Computed values

At the r2SCAN+U level, monoclinic MnCaB₂O₅ (P2₁/c) shows a free path beyond which half of the heat is carried at 300 K by the Boltzmann equation in r2SCAN+U of 17.3 nm and a share of the heat-carrying phonons' scattering that is by four-phonon collisions at 300 K by the Boltzmann equation in r2SCAN+U of 12.0 %. According to r2SCAN+U, Ni4B2S6O25 (P-3) has a free path beyond which half of the heat is carried at 300 K by the Boltzmann equation in r2SCAN+U of 49.3 nm and a share of the heat-carrying phonons' scattering that is by four-phonon collisions at 300 K by the Boltzmann equation in r2SCAN+U of 16.9 %. According to r2SCAN+U, cubic Sc₂MnO₄ (Fd-3m) has a free path beyond which half of the heat is carried at 300 K by the Boltzmann equation in r2SCAN+U of 103.2 nm and a share of the heat-carrying phonons' scattering that is by four-phonon collisions at 300 K by the Boltzmann equation in r2SCAN+U of 4.0 %. At the r2SCAN+U level, monoclinic Mn₃Ca₂O₈ (C2/m) shows a free path beyond which half of the heat is carried at 300 K by the Boltzmann equation in r2SCAN+U of 65.3 nm and a share of the heat-carrying phonons' scattering that is by four-phonon collisions at 300 K by the Boltzmann equation in r2SCAN+U of 3.0 %. According to r2SCAN+U, monoclinic CuCa₂Sb₂O₈ (C2/m) has a free path beyond which half of the heat is carried at 300 K by the Boltzmann equation in r2SCAN+U of 41.4 nm and a share of the heat-carrying phonons' scattering that is by four-phonon collisions at 300 K by the Boltzmann equation in r2SCAN+U of 3.0 %. At the r2SCAN+U level, monoclinic TiNiLa₂O₆ (P2₁/c) shows a free path beyond which half of the heat is carried at 300 K by the Boltzmann equation in r2SCAN+U of 74.3 nm and a share of the heat-carrying phonons' scattering that is by four-phonon collisions at 300 K by the Boltzmann equation in r2SCAN+U of 5.1 %. At the r2SCAN+U level, MgV3O8 (P21/c) shows a free path beyond which half of the heat is carried at 300 K by the Boltzmann equation in r2SCAN+U of 14.2 nm and a share of the heat-carrying phonons' scattering that is by four-phonon collisions at 300 K by the Boltzmann equation in r2SCAN+U of 20.5 %. At the r2SCAN+U level, CaCu2O3 (Pmmn) shows a free path beyond which half of the heat is carried at 300 K by the Boltzmann equation in r2SCAN+U of 18.2 nm and a share of the heat-carrying phonons' scattering that is by four-phonon collisions at 300 K by the Boltzmann equation in r2SCAN+U of 6.6 %. According to r2SCAN+U, triclinic V₄LiO₁₀ (P1) has a free path beyond which half of the heat is carried at 300 K by the Boltzmann equation in r2SCAN+U of 7.9 nm and a share of the heat-carrying phonons' scattering that is by four-phonon collisions at 300 K by the Boltzmann equation in r2SCAN+U of 17.4 %. According to r2SCAN+U, Mn2Ge3O8 (C2/m) has a free path beyond which half of the heat is carried at 300 K by the Boltzmann equation in r2SCAN+U of 50.3 nm and a share of the heat-carrying phonons' scattering that is by four-phonon collisions at 300 K by the Boltzmann equation in r2SCAN+U of 4.1 %. According to r2SCAN+U, cubic Mo₂MgO₄ (Fd-3m) has a free path beyond which half of the heat is carried at 300 K by the Boltzmann equation in r2SCAN+U of 186.9 nm, a share of the heat-carrying phonons' scattering that is by four-phonon collisions at 300 K by the Boltzmann equation in r2SCAN+U of 18.9 % and a share of the lattice thermal conductivity in r2SCAN+U at 300 K that is left in grains of 50 nm of 30.3 %. According to r2SCAN+U, triclinic V₄ZnCu₃O₁₄ (P1) has a free path beyond which half of the heat is carried at 300 K by the Boltzmann equation in r2SCAN+U of 6.1 nm and a share of the heat-carrying phonons' scattering that is by four-phonon collisions at 300 K by the Boltzmann equation in r2SCAN+U of 31.0 %. According to r2SCAN+U, orthorhombic MnNiCuO₄ (Imma) has a free path beyond which half of the heat is carried at 300 K by the Boltzmann equation in r2SCAN+U of 27.4 nm and a share of the heat-carrying phonons' scattering that is by four-phonon collisions at 300 K by the Boltzmann equation in r2SCAN+U of 9.8 %. According to r2SCAN+U, orthorhombic Tc₂Co₂MgO₈ (Imm2) has a free path beyond which half of the heat is carried at 300 K by the Boltzmann equation in r2SCAN+U of 118.0 nm and a share of the heat-carrying phonons' scattering that is by four-phonon collisions at 300 K by the Boltzmann equation in r2SCAN+U of 1.8 %. According to r2SCAN+U, trigonal MnAs₂O₆ (P-31m) has a free path beyond which half of the heat is carried at 300 K by the Boltzmann equation in r2SCAN+U of 33.3 nm and a share of the heat-carrying phonons' scattering that is by four-phonon collisions at 300 K by the Boltzmann equation in r2SCAN+U of 5.9 %. At the r2SCAN+U level, monoclinic MnNiTb₂O₆ (P2₁/c) shows a free path beyond which half of the heat is carried at 300 K by the Boltzmann equation in r2SCAN+U of 72.8 nm, a share of the heat-carrying phonons' scattering that is by four-phonon collisions at 300 K by the Boltzmann equation in r2SCAN+U of 5.0 % and a share of the lattice thermal conductivity in r2SCAN+U at 300 K that is left in grains of 50 nm of 48.1 %.